Simulation summary

When a free-standing (100) film of 6 cation layers cut from polar orthorhombic (Pca21) HfO2 (polar axis c, 1×2 cell, bare, doped with 1 Y for Hf and 1 interstitial H per 51 Å² cell, dopants in the outermost cation layer) is calculated with r2SCAN+rVV10 (remark: this method missed its lab check; the doped film is only metastable; the doped film is only metastable with the dopants in the middle), the segregation energy relative to the middle of the film (negative = favorable) is -1.843 eV per Y.
We ran ωB97M-V//ωB97X-D3(BJ) on the gas-phase ion-pair formation e⁻ + Y(NH2)(OiPr)2 → Y(NH2)(OiPr)⁺ + OiPr⁻ + e⁻ (remark: not checked against measurements) and found that its thermochemical threshold E$_{th}$(0 K) is 8.55 eV.
We ran harmonic transition-state theory on r2SCAN+rVV10//rev-vdW-DF2 on *SiI$_3$CH$_3$ → *CH$_3$ + *SiI$_3$ on the Si-terminated (110) facet of Mo$_5$Si$_3$ (remark: the same calculation in rev-vdW-DF2 missed its lab check on barriers; only an estimate, as no saddle converged) and found that its log10 of the forward rate coefficient in s⁻¹ at 200 °C is 5.3, its log10 of the forward rate coefficient in s⁻¹ at 300 °C is 6.5, its log10 of the forward rate coefficient in s⁻¹ at 400 °C is 7.4, its log10 k$_b$ (s⁻¹ per site, unit coverages) at 300 °C is -0.9 and its log₁₀ of the surface reaction probability per collision from the gas phase at 300 °C is -3.7.
We ran HISS on Rh on a lattice site (Rh$_{\mathrm{C}}$) in cubic diamond (C) (N↑ − N↓ equivalent to 0 μB at q = +1 and 1 μB at q = 0) (remark: such values missed their lab check) and found that its relaxation energy in charge state +1, from the equilibrium geometry of charge state 0 is 0.35 eV, its Huang–Rhys factor S for relaxation in charge state +1 from the geometry of charge state 0 is 9.4, its energy of the effective phonon mode at charge +1, 1D configuration coordinate for the +1/0 transition is 38 meV, its relaxation energy in charge state 0, from the equilibrium geometry of charge state +1 is 0.34 eV, its Huang–Rhys factor S for relaxation in charge state 0 from the geometry of charge state +1 is 9.4 and its energy of the effective phonon mode at charge 0, 1D configuration coordinate for the +1/0 transition is 36 meV.
When an O vacancy with added 2 H near the interface of SiO2 on the polar faces of 4H-SiC (0.7 Å into a-SiO$_2$ from interface 2, SiO$_2$/4H-SiC(000-1) (C face)) is calculated with DFT (r2SCAN) (remark: one site in one model; one charge is only metastable; the passivant doesn't stay bonded at the defect; its depth differs with its charge; the same calculation in HSE06 missed its lab check), the thermodynamic charge-state transition energy (+2/0) measured from the valence band top of 4H-SiC is -1.12 eV and the thermodynamic charge-state transition energy (+1/0) measured from the valence band top of 4H-SiC is -3.43 eV.
We ran ωB97M-V/SMD//B3LYP-D4 with no outer waters on the aqueous equilibrium [As(C$_2$H$_4$NO$_2$)(OH)$_5$]⁻ + C$_2$H$_5$NO$_2$ ⇌ [AsO(C$_2$H$_4$NO$_2$)$_2$(OH)$_2$]⁻ + 2 H$_2$O (ligand, in any protonation state: glycinate) (remark: not checked against measurements, and ωB97M-V/SMD's mean absolute error on binding constants is 9.3 log units) and found that its logarithm of the equilibrium constant (log_10 K) at 25 °C is -2.5 and its standard free energy of reaction (ΔG°_r, 25 °C) is 14.3 kJ mol⁻¹.
We ran rev-vdW-DF2 on Si$_2$H$_6$/RhSi(011) (MnP-type, b < a < c setting, Si-terminated) with 10.1 F/nm² preadsorbed (supercell area of 1.58 nm²) (remark: the surface itself rearranges; an adsorbed state may be short-lived; the layer has a lower arrangement that the search missed; may include a further rebuilding of the surface) and found that its total net Bader charge summed over the adsorbate atoms is 0.47 e, its Δφ on adsorption is -0.48 eV and its highest-frequency harmonic mode of the adsorbate is 2199 cm^-1.
When a Hf atom occupying an Al lattice site adjacent to a Ca atom occupying an Al lattice site (Hf$_{\mathrm{Al}}$–Ca$_{\mathrm{Al}}$) in wurtzite AlN (space group P6$_3$mc) (charge +1, spin 1/2, about C1 symmetry, nucleus: N with 4 Al at 1.85 to 1.90 Å, 2.78 Å from the atom with the most spin) is calculated with hybrid DFT (HSE06), the PAW-sphere p spin population of the atom is 0.040 electrons.